{"compound": "a Si dangling bond (backed by two O and one Si) near the interface of SiO2 on Si(110)", "system": "1.4 Å into the amorphous SiO2 from interface 1, total charge 0, reaction: Si-Cl + H2O → Si-OH + HCl", "method": "HISS", "remark": "one path at one site in one model; not checked against measurements", "energy of the initial state with respect to a lone neutral passivated site and a free H₂O molecule [eV]": -0.16, "FS energy vs. lone neutral passivated center and H₂O(g) [eV]": -0.16}
{"compound": "Si dangling bond back-bonded to three N atoms near the interface of Si₃N₄ on the polar faces of Al₀.₂₅Ga₀.₇₅N", "system": "1.0 Å into the amorphous Si3N4 from interface 2, the N face, (000-1), of Al0.25Ga0.75N against Si3N4, total charge 0, reaction: Si-H + H2O → Si-OH + H2", "method": "HISS", "remark": "one path at one site in one model; not checked against measurements", "energy of the initial state with respect to a lone neutral passivated site and a free H₂O molecule [eV]": -0.04, "E(TS) w.r.t. isolated passivated site (q = 0) + gas-phase H₂O [eV]": 1.92, "FS energy vs. lone neutral passivated center and H₂O(g) [eV]": 0.29}
{"compound": "SiO₂ on Si₀.₅Ge₀.₅(001) pseudomorphic to Si", "system": "Si dangling bond (backed by two Si and one Ge, a centre of the Pb family) near the interface, 0.9 Å into the Si0.5Ge0.5 from interface 1, total charge 0, reaction: Si-H + H2O → Si-OH + H2", "method": "r2SCAN+rVV10", "remark": "one path at one site in one model; the reactants have a lower arrangement; not checked against measurements", "energy of the initial state with respect to a lone neutral passivated site and a free H₂O molecule [eV]": -0.23}